{"formula": "α-cristobalite SiO2(101) surface with 4.9 single silanol groups per nm²", "case": "band of the Mo-O stretch of O bonded to Mo and Si (mixed with the Si-O stretch of O bonded to Mo and Si; one mode per cell) at the reacting site before the step O-MoCl4* + H2O + H2O → O-MoCl3(OH)* + HCl + H2O (earlier: MoCl5 binds at O-H and loses Cl as HCl), A_cell = 1.6 nm²", "xc": "rev-vdW-DF2", "mean length of the stretching bonds [Å]": 1.803}
{"formula": "clean silicon (100) surface with p(2×2) dimer buckling", "case": "band of the symmetric Si-C stretch of CH3 bonded to Si (one mode per cell) at the reacting site after the step SiMe3Cl → SiMe3* + Cl*, A_cell = 1.2 nm²", "xc": "GGA-PBEsol", "remark": "the product may have lower forms", "mean length of the stretching bonds [Å]": 1.877}